Simulation summary

With HSE06 hybrid DFT, we obtain for a defect pair of a carbon dopant on an oxygen site and a nitrogen dopant on an oxygen site in ordered Hf0.5Zr0.5O2 (space group Pc) (polar orthorhombic phase, Hf and Zr in alternate (001) planes, charge 0, spin 1/2, on the O site with 2 Hf and 2 Zr at a mean 2.19 Å and the O site with 2 Hf and 2 Zr at a mean 2.19 Å, about C1 symmetry, nucleus: Hf with 6 O at 2.02 to 2.22 Å and 1 N at 2.41 Å, 3.63 Å from the atom with the most spin) (remark: the isotropic part lacks core polarization) a principal ¹⁷⁷Hf hyperfine value (smallest in size) of 31.6 MHz, a principal ¹⁷⁷Hf hyperfine value (middle in size) of 32.8 MHz and a principal ¹⁷⁷Hf hyperfine value (largest in size) of 38.3 MHz.

With HSE06 hybrid DFT, we obtain for a defect pair of a titanium dopant on a hafnium site and a hydrogen interstitial defect in ferroelectric orthorhombic hafnium oxide (charge 0, spin 1/2, about C1 symmetry, nucleus: Hf with 7 O at 2.05 to 2.30 Å, 3.37 Å from the atom with the most spin) (remark: hardly checked against measurements for such a metal; the electron may be partly the host's own; the isotropic part lacks core polarization) a principal ¹⁷⁷Hf hyperfine value (smallest in size) of 4.42 MHz, a principal ¹⁷⁷Hf hyperfine value (middle in size) of 4.75 MHz and a principal ¹⁷⁷Hf hyperfine value (largest in size) of 5.22 MHz.

With HSE06 hybrid DFT, we obtain for a defect pair of a titanium dopant on a hafnium site and a missing silicon atom in zircon-type hafnium silicate (charge -1, spin 1/2, about C2v symmetry, nucleus: Hf with 8 O at 2.12 to 2.18 Å, 2.14 Å from the atom with the most spin) (remark: the isotropic part lacks core polarization) a principal ¹⁷⁷Hf hyperfine value (smallest in size) of -8.31 MHz, a principal ¹⁷⁷Hf hyperfine value (middle in size) of -9.26 MHz and a principal ¹⁷⁷Hf hyperfine value (largest in size) of -9.83 MHz.